{"compound": "Cu Σ7(123) GB with C substituted at its most crowded site", "method": "DFT-r2SCAN", "GB excess volume [Å]": 0.436, "RA [fΩ m²]": 0.521}
{"compound": "gallium replacing silicon at site 2 (surrounded by 2 Ge and 2 Si) in atomic layer 2 of sample 3 of an amorphous Ti0.50(Si,Ge)0.50 contact on Si0.5Ge0.5", "method": "HSE06+SOC", "segregation energy relative to the bulk [eV]": -0.68, "ΦBn shift [eV]": 0.169}
{"compound": "boron incorporated interstitially in an amorphous Ti0.50Ge0.50 film contacting Ge (site 1 of sample 2, with 3 titanium and 5 germanium neighbors)", "method": "HSE06+SOC", "segregation energy relative to the bulk [eV]": -0.02, "ΦBn shift [eV]": 0.07}
{"compound": "oxygen on a monolayer of Co on Ni on Cu(111) at -4.7% strain", "method": "the mean of r²SCAN and BEEF-vdW", "adsorption energy E_ads of O at 1/4 monolayer [eV]": -2.52, "adsorption energy of oxygen on increasing the coverage from 1/4 to 1/2 ML [eV]": -1.59, "adsorption energy E_ads of the O added between 1/2 and 1 ML [eV]": -0.82, "layer inversion energy for the two outermost layers under adsorbed oxygen [eV/atom]": 0.25}
{"compound": "atomic oxygen on the Re monolayer supported on Ru(0001) at a strain of +2%", "method": "the mean of r²SCAN and BEEF-vdW", "adsorption energy E_ads of the O added between 1/2 and 1 ML [eV]": -3.05, "layer inversion energy for the two outermost layers under adsorbed oxygen [eV/atom]": 0.055}
{"compound": "Sb atom diffusing along Si⁰–Si²⁺–O at the interface of SiO2 with (110)-oriented Si (model A, entry no. 66, Si–Si length 2.34 Å, Si–O–Si angle 151°)", "method": "PET-MAD (a learned potential)", "hopping barrier [eV]": 1.06}
{"compound": "Sb for Si in the film (site 4, with 7 Ti and 3 Si as neighbours) at a contact of amorphous Ti0.50Si0.50 on Si, sample 3", "method": "a tunnelling model on HSE06+SOC", "log₁₀ of contact resistivity ρc in Ω-cm²": -9.31}
{"compound": "Σ9(114) W grain boundary with the atom at the expanded site removed", "method": "r²SCAN (VASP, on a learned potential's structure, cutoff ev: 450, mesh ang: 32, semicore: True)", "grain boundary segregation energy per defect [eV]": -3.26}
{"compound": "tin replacing silicon at site 1 (surrounded by 2 Ge and 2 Si) in atomic layer 1 of sample 2 of an amorphous Ti0.33(Si,Ge)0.67 contact on Si0.5Ge0.5", "method": "HSE06 (VASP, unrelaxed)", "segregation energy relative to the bulk [eV]": -0.17, "ΦBn shift [eV]": -0.022}
{"compound": "Ca diffusing via the O-Si⁴⁺-O path in amorphous SiO2 at a strain of +2.0% (model A, site 110, Si-O-Si bond angles of 150° and 144°)", "method": "r²SCAN (CP2K, on a learned potential's structure)", "ΔEf referenced to the same atom in the Si crystal [eV]": -0.71, "hopping barrier [eV]": 0}
{"compound": "boron dopant replacing silicon at site 2 of atomic plane 4 (coordinated by 4 Si) at the interface between silicon and amorphous Ti0.50Si0.50, sample 5", "method": "r²SCAN (VASP, unrelaxed, k points: 4)", "segregation energy relative to the bulk [eV]": -0.66, "ΦBn shift [eV]": 0.622}
{"compound": "HCOF elimination from (H3C)3Si–OCHF2", "method": "CCSD(T) at the basis limit", "reaction barrier height ΔE‡ [eV]": 1.548}